DFT results

Compound; Space group; Case; Functional; Cell volume per atom [Å³ per atom]
Ru2BaGeP; I4mm, no. 107; -; SCAN; 20
lithium zirconate (Li2ZrO3); Cmmm, no. 65; -; GGA-PBEsol; 11
AlGa2As3; I-4m2, no. 119; under 1.5 GPa pressure; GGA-PBEsol; 22
Ti3TaSi4; Pmm2, no. 25; -; r²SCAN; 15